1. Zr (space group P6_3/mmc), substitutional Sn impurity: RPBE on r2SCAN geometries (remark: not checked against measurements) Sn defect formation energy (reference: elemental bulk Sn) -1.17 eV
2. Ru-Al compound Ru2Al3 (space group I4/mmm), Zn diffusing by the vacancy mechanism, replacing aluminum, with an aluminum-site vacancy as its partner: RPBE on r2SCAN geometries (remark: the same calculation in r2SCAN missed its lab check; an upper bound) extrinsic diffusion activation energy (fixed vacancy concentration) 0.79 eV
3. w-AlN, Sr substitutional on Al, total spin moment of 3 μB in the +2 charge state and 2 μB in the +1 charge state, with a metastable structure in the +1 charge state: HSE06 + one-dimensional multiphonon theory (remark: the spin is unsure; the carrier changes its orbital on the way; such values missed their lab check badly, and real capture can be far faster) hole capture cross section by direct multiphonon emission at room temperature for the defect in charge state +1 7.1e-20 cm², hole capture cross section by direct multiphonon emission at 150 K for the defect in charge state +1 4e-21 cm², hole capture cross section by direct multiphonon emission at 450 K for the defect in charge state +1 2.9e-19 cm², direct multiphonon rate coefficient for hole capture at room temperature into the defect with initial charge q = +1 6.6e-13 cm³/s, thermal activation energy of σ_p near 300 K, hole capture by the defect in charge state +1 0.10 eV
4. Cu (space group Fm-3m), free-standing 1.14 nm thick (110) film, 9 atomic layers, with 5.5 H atoms/nm² adsorbed in an ordered layer on the top face, 300 K, current along [1-10]: r2SCAN (remark: not checked against measurements) width-normalized ballistic conductance at ΔE_F = -0.2 eV 9.15 G₀/nm, width-normalized ballistic conductance at ΔE_F = -0.1 eV 11.1 G₀/nm, width-normalized ballistic conductance at ΔE_F = +0.1 eV 10.3 G₀/nm, width-normalized ballistic conductance at ΔE_F = +0.2 eV 10.1 G₀/nm
5. aqueous Si–N hydrolysis (cluster: SiF3-N(CH3)SiH3, model for: SiCN, reagent: H2O, assisting species: H3PO4), with 3 extra explicit water molecules and 1 M etchant, via an associative route: LC-ωPBE-D3(BJ)/SMD//B3LYP-D4 (remark: this method missed its lab check; ωB97M-V's Si-N barriers are far below those from measured etch rates) overall free-energy barrier ΔG‡ (25 °C, largest climb from the reactants or any earlier minimum) 54.2 kJ/mol, decadic logarithm of the Eyring–Polanyi rate per bond in s⁻¹ at 25 °C with etchant at 1 mol dm⁻³ 3.3
6. amorphous In-Zn oxide (In:Zn = 2:1), Zn atom (bonded to 4 O; 2.41 Å from the defect) at interstitial H (charge -1; as a hydroxyl; nearest metals Zn at 2.4 Å, In at 2.5 Å, Zn at 2.6 Å, In at 2.8 Å and In at 3.1 Å): r2SCAN (remark: not checked against measurements; a learned potential made the glass; metals trap two of the electrons, and in HSE06 such forms are almost never as stable as charge +1; includes a lasting rearrangement of the glass; without the cell's charged background, about 0.2 eV higher per unit of positive charge; with the core hole its sign may differ) initial-state contribution to the Zn 1s binding energy shift from the average over Zn atoms in the defect-free film 0.07 eV, initial-state contribution to the Zn 1s binding energy shift, referenced to the same atom with no defect present 0.16 eV
7. gas-phase ion-pair formation e⁻ + Hnacnac → nacnac⁺ (rearranged) + H⁻ + e⁻, parent molecule: N,N'-dimethyl-2,4-pentanediimine (enamine), nacnac: the neutral radical of the N,N'-dimethyl-2,4-pentanediiminato ligand: CCSD(T)//ωB97X-D3(BJ) (remark: not checked against measurements) thermochemical reaction threshold ΔE(0 K) 7.62 eV
8. surface-hydroxylated m-HfO2(-111) (2.3 OH_t and 2.3 OH_br per nm²), surface O atom (bonded to 3 Hf, and to Ta of the adsorbate; 1.2 Å below the adsorbate-free surface's top heavy atom) beside intact adsorbed TaF5, surface coverage 0.76 nm⁻²: r2SCAN ΔSCF on r2SCAN+rVV10 geometries (remark: its lab check passed, but had no case like this; partly dissociated, with a bond stretched by over 18%; a bond of the surface opens) O 1s core-level binding energy (CLBE, from the surface's pre-adsorption vacuum level, aligned to one measured peak) 535.90 eV, O 1s binding energy shift relative to the substrate peak 0.70 eV, O 1s core-level shift excluding final-state screening, relative to the same line of the substrate 0.47 eV, final-state (screening) contribution to the O 1s binding energy shift from the substrate line 0.23 eV
9. reaction Ru(acac)3* → Ru(CH3C(O)CC(CH3)O)(acac)2* + H* on Al-terminated RuAl(100) precovered with 1.9 CH3CH(CH2)CH3 per nm², 1.61 nm² cell, acac: acetylacetonate: RPBE//rev-vdW-DF2 (remark: any barrier to entering the layer is left out) transition-state energy relative to the gas-phase reactant 2.32 eV
10. gaseous hfac, name: the neutral radical of the hexafluoroacetylacetonato ligand: binary-encounter-Bethe (BEB) theory on G0W0 levels//ωB97X-D3(BJ) (remark: this method missed its lab check) total electron ionization (EI) cross-section maximum 17.4 Å²
11. CO/RhSi(011) (MnP-type, b < a < c setting, Si-terminated) with 2.5 Cl/nm² preadsorbed, slab cell with a surface area of 1.58 nm²: r2SCAN+rVV10//rev-vdW-DF2 (remark: the same calculation in rev-vdW-DF2 missed its lab check on clean surfaces) E_ad (negative = bound) -1.46 eV, change in adsorption energy relative to the clean surface (positive = weaker binding) -0.14 eV
12. cubic Sc2O3 (space group Ia-3), Pt migration by the interstitial mechanism, path: the lowest for long-range travel, charge +2: r2SCAN (remark: a rival form or path lies close; not checked against measurements) migration volume (positive if pressure raises the barrier) 5.9 Å3, strain derivative of the migration barrier for biaxial strain in the (001) plane (tensile positive), minimum over orientations -153 meV/%, dE_m/dε for in-plane biaxial strain, (001) plane (ε > 0 in tension, max. over orientations) -30 meV/%, smallest signed change in migration barrier per unit tensile strain over all orientations, uniaxial stress along [110] -114 meV/%, maximum strain derivative of the migration barrier over orientations, uniaxial stress along [110] (tensile strain positive) 84 meV/%